Simulation summary

A surface Mo atom (bonded to 2 O and 10 Mo, and to N of the adsorbate; 1.1 Å below the adsorbate-free surface's top heavy atom) beside the adsorbed product of the step N2H4 → NHNH2* + H* (N2H4 dissociates at a bond to H) on Mo(110)-(2×1) with 0.5 ML of O in threefold hollow sites (coverage = 0.89/nm2) was studied in RPBE ΔSCF on r2SCAN+rVV10 geometries (remark: the product may have lower forms), where its Mo 3d5/2 XPS peak position on a Fermi-referenced binding-energy scale calibrated with one measured line equals 228.29 eV and its E_B(Mo 3d5/2) − E_B(substrate Mo 3d5/2) equals 0.40 eV.
the reaction cyclo[CCCH2CH2CCCH2CH2]* + O* → cyclo[CCCH2CH2CCCH2CH]* + OH* on Ir(211) was studied in optB88-vdW//rev-vdW-DF2 (remark: the same calculation in rev-vdW-DF2 missed its lab check), where its activation energy relative to the separately adsorbed reactants equals 1.66 eV.
host O atom near the interface of a-HfO2 on a-InGa3Zn2O8 (4.0 Å into the amorphous InGa3Zn2O8 from interface 2, total charge +1, reaction: O-H → H on another O, sought towards the channel's middle) was studied in r2SCAN meta-GGA (remark: one path at one site in one model; may include a change elsewhere in the stack; the products have a lower arrangement; only H's modes are counted, with one too many at the saddle; not checked against measurements), where its forward-barrier shift from zero-point motion with hydrogen equals -0.037 eV, its zero-point vibrational energy (ZPVE) correction to the forward barrier height, deuterium case equals -0.027 eV, its zero-point shift of the backward barrier, protium equals -0.030 eV, its zero-point energy correction to the reverse barrier for deuterium equals -0.021 eV, its reaction ZPE change, products minus reactants, with ¹H equals -0.008 eV and its ΔZPE of reaction for D equals -0.005 eV.
Within LAK on r2SCAN geometries, an In atom (bonded to 6 O; to 5 O without the defect; 3.73 Å from the defect) at interstitial H (charge +1; as a hydroxyl; nearest metals Ga at 2.4 Å, Zn at 2.4 Å, Zn at 2.5 Å, Zn at 2.8 Å and Ga at 2.9 Å) in InGaZnO4 in the amorphous phase (remark: such values missed their lab check, which had only other elements; a learned potential made the glass) is found to have a ¹¹⁵In quadrupolar coupling constant C_Q of 315 MHz.
An In–vacancy defect pair (In_Ga–Va_Ga) in GaN (in the lowest-lying minimum on its diffusion path) was studied in HSE06 hybrid DFT (remark: a rival form or path lies close; not checked against measurements), where its relaxation volume for q = -3, E_F at the VBM equals 12.1 Å3 and its relaxation volume of the defect with charge -3, electron chemical potential at the CBM equals -6.2 Å3.
Ce-substituted HfO2 with the tetragonal P42/nmc structure and an Ce cation fraction of 6.25% (σ = 0, single SQS configuration, Hf30Ce2O64) was studied in r2SCAN meta-GGA, where its minimum pseudocubic lattice parameter equals 5.081 Å, its intermediate edge length of the pseudocubic cell equals 5.084 Å and its longest pseudocubic lattice constant equals 5.220 Å.
Within RPBE//rev-vdW-DF2, tmm adsorbed on Ru(0001) precovered with 9.8 O per nm² (1.02 nm² cell, tmm: trimethylenemethane) (remark: the same calculation in rev-vdW-DF2 missed its lab check on clean surfaces) is found to have an E_f (vs. CH4(g), H2(g)) of 4.56 eV and an adsorption energy difference from the bare surface (positive if weaker) of 0.79 eV.
Within B2GP-PLYP-D3(BJ)//ωB97X-D3(BJ), the gas-phase ion-pair formation e⁻ + PtMe(cod) → Pt(cod)⁺ + CH3⁻ + e⁻ (cod: 1,5-cyclooctadiene) (remark: not checked against measurements) is found to have an E_th (thermochemical, 0 K) of 8.69 eV.
Within rev-vdW-DF2, an ordered monolayer of the aminosilane C15H35NSi (O-H* + R-SiMe2(NMe2) → O-SiMe2R* + HNMe2, R = undecyl) on silanol-terminated alpha-quartz SiO2(0001) (9.7 OH nm⁻², all geminal) (2.44 molecules per square nanometre, with 2 in the computational cell) (remark: not checked against measurements) is found to have a grafting energy per molecule from the vapour onto the ungrafted surface (favourable when negative) of -1.12 eV and an energy change per unit area on reaction of the gas with the uncoated surface (negative if energy is released) of -2.7 eV/nm².
The reaction MoO2Cl2 → MoO2Cl* + Cl* at a full inhibitor layer of pyridine (bound by pyridine → C5H4N* + ½ H2; 4.5 per nm²), less one molecule per cell, on TiN (100), bare (1.78 nm² supercell, gas pressure 10 Pa) was studied in transition-state theory on r2SCAN+rVV10 (remark: not checked against measurements; from a constrained structure, not a true saddle; the adsorbed precursor is ionized, so this holds only at about one per cell; the product can fall back, so it assumes a further step that takes 1 s; with estimated vibrations), where its log₁₀ of the net reaction rate per surface site (s⁻¹) at 250 °C, side reactions ignored equals 4.2, its log₁₀ of the net reaction rate per surface site (s⁻¹) at 400 °C, side reactions ignored equals 1.0 and its log₁₀ of the net reaction rate per surface site (s⁻¹) at 550 °C, side reactions ignored equals -1.8.
Off-center F on Si's site in CoSi2 [Fm-3m] was studied in RPBE (remark: not checked against measurements), where its formation energy relative to the most stable F site in the extreme Co-rich limit, where a native defect has zero formation energy equals 0.46 eV, its formation energy relative to the most stable F site in the extreme Si-rich limit, where a native defect has zero formation energy equals 1.82 eV and its defect formation energy relative to the lowest-energy F site, with chemical potentials halfway between their extremes equals 1.14 eV.
Within PBE0-D3(BJ)//ωB97X-D3(BJ), gaseous VBr4 (name: vanadium tetrabromide) (remark: not checked against measurements) is found to have an EA_v of 3.61 eV, an electron affinity (adiabatic) of 4.04 eV and a vertical photodetachment energy of the anion of 4.32 eV.
Within optB88-vdW//rev-vdW-DF2, Ru(cyclo[CH2CHCHCHCHCH]) adsorbed on Al-terminated RuAl(100) (remark: the same calculation in rev-vdW-DF2 missed its lab check) is found to have a formation energy relative to Ru(s), CH4(g) and H2(g) of 5.77 eV.
Within r2SCAN meta-GGA, Pd replacing Hf in monoclinic HfO2 (spin magnetic moments of 1 and 0 μB in charge states +1 and 0, respectively) (remark: one charge would lose its carrier to a band; from an extrapolated curve; such values missed their lab check) is found to have a relaxation energy in charge state +1, from the equilibrium geometry of charge state 0 of 0.58 eV and a S (q = +1, from the q = 0 geometry) of 19.
initially bare rutile TiO2(110), after adsorbing 7.8 HBr per nm² (1.15 nm² cell) was studied in r2SCAN+rVV10 (remark: from a provisional projection; sensitive to the slab's thickness), where its average Br–Ti ICOHP of added Br bonded to 1 Ti equals -4.13 eV and its mean Br-Ti bond order (ICOBI) for added Br bonded to 1 Ti equals 0.99.
the reaction of GeH3-OH with HCl in water that breaks the Ge-O bond (extra explicit H2O: 3, etchant: 1 M and preassociated, path: direct, adduct-free, not the lowest found) was studied in ωB97M-V/C-PCM//B3LYP-D4 (remark: this method missed its lab check), where its overall free-energy barrier ΔG‡ (25 °C, largest climb from the reactants or any earlier minimum) equals 33.3 kJ mol⁻¹.
Within HSE06 + transition-state theory with a kT/h prefactor, an O vacancy near the interface of amorphous SiO2 on amorphous InGaZnO4 (1.6 Å into the amorphous SiO2 from interface 1, total charge 0, reaction: the O vacancy + H2 → 2 H on its cations) (remark: one path at one site in one model; the bonds that change differ from those named; may include a change elsewhere in the stack; not checked against measurements) is found to have an order of magnitude, log10(k/s⁻¹), of the forward rate with zero-point vibrational energy correction at 125 °C of -11.3, an order of magnitude, log10(k/s⁻¹), of the forward rate with zero-point vibrational energy correction at 400 °C of -1.2, a log10 of the ZPE-corrected reverse rate constant in s⁻¹ at 125 °C of -13.9 and a log10 of the ZPE-corrected reverse rate constant in s⁻¹ at 400 °C of -2.7.
a single As-for-Si substitution 5.0 Å under the mixed Si–Ti termination of TiSi(210) (axes b < c < a) was studied in rev-vdW-DF2, where its height of As relative to the top atomic plane of the clean surface equals -4.98 Å, its shift of As from its lattice site equals 0.06 Å, its r(As–nearest Si) equals 2.51 Å, its r(As–nearest Ti) equals 2.54 Å, its AIM atomic charge q_As equals -1.33 e and its largest host-lattice atomic displacement u_max equals 0.09 Å.
Ti on Si's site in Si2N2O [Cmc21] (charge -1, spin 1/2, about C1 symmetry, nucleus: Si with 1 O at 1.63 Å and 3 N at 1.67 to 1.74 Å, 3.23 Å from the atom with the most spin) was studied in PBEsol on HSE06 geometries, where its local spin population from Voronoi analysis equals 0.009 electrons.
Within B3LYP-D4/C-PCM, the intermediate in the aqueous oxidation of the Ge-Si bond of Ge(SiH3)F2-SiH3 (a cluster model of SiGe) by H2O2 (3 further explicit waters, etchant at 1 mol/L, multistep oxidation; at this point: with the bond broken and nothing in its place) is found to have a Ge–Si(leaving group) distance of 4.227 Å.
Ti(OMe)4 adsorbed on Si0.5Ge0.5(100)-(2×1), with one H on each dimer atom (intact molecule, surface coverage 0.82 nm^-2) was studied in r2SCAN+rVV10 (remark: one random arrangement of the alloy), where its Bader net charge on the adsorbed molecule or its fragments equals -0.04 e and its E_vac(after adsorption) − E_vac(before adsorption) equals -0.14 eV.
A substitutional P atom in Cu was studied in r2SCAN meta-GGA (remark: the same calculation in PBEsol missed its lab check), where its trace of the relaxation volume tensor equals 1.3 Å3, its slope of the defect formation energy versus biaxial strain in the (111) plane (tensile positive) equals -17 meV/% and its slope of defect formation energy vs. axial tensile strain, uniaxial stress in the [100] direction equals -2 meV/%.
gaseous HtBu-amd (name: N,N'-di-tert-butylacetamidine) was studied in ωB97M-V//ωB97X-D3(BJ), where its cation relaxation energy (E_relaxed − E_neutral geometry) equals -0.50 eV.
the gas-phase dissociation Si(nPr)(OMe)2 → Si(nPr)(OMe) + OCH3 was studied in CCSD(T)//ωB97X-D3(BJ) (remark: not checked against measurements), where its 0 K bond dissociation energy equals 3.38 eV.
MgNi6Ge6 [P6/mmm] (r2SCAN structure) was studied in LAK, where its specific Sharvin conductance, (0001) plane equals 0.742 ×10¹⁵ S/m², its specific Sharvin conductance, (10-10) plane equals 0.425 ×10¹⁵ S/m², its specific Sharvin conductance, (11-20) plane equals 0.428 ×10¹⁵ S/m² and its specific Sharvin conductance, (10-11) plane equals 0.527 ×10¹⁵ S/m².
the gas-phase dissociative ionization e⁻ + PO2(OH) → PO2 + OH⁺ + 2 e⁻ was studied in B2GP-PLYP-D3(BJ)//ωB97X-D3(BJ) (remark: not checked against measurements), where its E_th (thermochemical, 0 K) equals 17.37 eV.
Within a collision-limit estimate on r2SCAN-D4//PBE0-D3(BJ), the gas-phase reaction GeMe3(OH) → GeMe3 + OH (remark: not checked against measurements) is found to have a log10 of the upper limit to the high-pressure-limit rate constant (s⁻¹) at 200 °C of -29.8, a log10 of the upper limit to the high-pressure-limit rate constant (s⁻¹) at 300 °C of -21.5 and a log10 of the upper limit to the high-pressure-limit rate constant (s⁻¹) at 400 °C of -15.7.
The jump of one host Mo atom into a neighboring Mo vacancy in Mo5Si3 [I4/mcm] (2.72 Å jump with fractional vector 0.2, -0.2, 0, from the 16k Mo site to an equivalent one) was studied in PBEsol + a wind-force scattering model (remark: the same calculation in r2SCAN missed its lab check; the calculated sign isn't robust; its sign is often wrong in transition metals), where its electron-wind coefficient K = Z*_wind ρ for current along the jump (negative for a push along the electron flow) equals -5 micro-ohm cm.
Within B3LYP-D4/C-PCM, the first transition state in the aqueous cleavage of the Si-Si bond of SiH(OH)2-SiH3 (a cluster model of silicon) by water (3 further explicit waters, in pure water, direct path with no adduct; at this point: Si-O forms, Si-Si breaks and H transfer) is found to have a Si–Si_LG distance (LG: leaving group) of 3.096 Å, an abs(ν_imag) of 129 cm-1, an interatomic distance r(Si-O) for the developing bond of 1.698 Å and a ∠(forming bond, bond to LG) of 174 deg.
Within r2SCAN meta-GGA, an O atom (bonded to 3 Ga; 3.28 Å from the defect) at interstitial H (charge -1; as a hydroxyl; nearest metals Ga at 2.5 Å, In at 2.5 Å, Ga at 2.5 Å, Ga at 2.8 Å and In at 2.9 Å) in In-Ga-O in the amorphous phase (In:Ga at. ratio 1:5) (remark: not checked against measurements; a learned potential made the glass; metals trap two of the electrons, and in HSE06 such forms are almost never as stable as charge +1; without the cell's charged background, about 0.2 eV higher per unit of positive charge; with the core hole its sign may differ) is found to have an O 1s XPS binding energy shift (initial-state approximation) referenced to the mean of all O sites in the defect-free film of 0.14 eV and an initial-state O 1s core-level shift (CLS) from the same atom's binding energy in the pristine structure of 0.09 eV.
the gas-phase dissociation BF(NH2)2 → BF(NH2) + NH2 was studied in ωB97M-V//ωB97X-D3(BJ) (remark: not checked against measurements), where its 0 K bond dissociation energy equals 5.64 eV.
The reaction CoCp2 → C10H9Co* + H* (by C-H scission; CoCp2 = bis(cyclopentadienyl)cobalt) at a full inhibitor layer of aniline (bound by aniline → C6H6N* + ½ H2; 2.0 per nm²), less one molecule per cell, on clean (0001) surface of cobalt (1.47 nm² supercell, gas pressure 10 Pa) was studied in transition-state theory on optB88-vdW//r2SCAN+rVV10 (remark: not checked against measurements; an unconfirmed saddle; assumes that the H is carried off; its electronic state is in doubt; with estimated vibrations), where its log₁₀ of the net reaction rate per surface site (s⁻¹) at 150 °C, side reactions ignored equals 4.3, its log₁₀ of the net reaction rate per surface site (s⁻¹) at 250 °C, side reactions ignored equals 4.2 and its log₁₀ of the net reaction rate per surface site (s⁻¹) at 350 °C, side reactions ignored equals 4.2.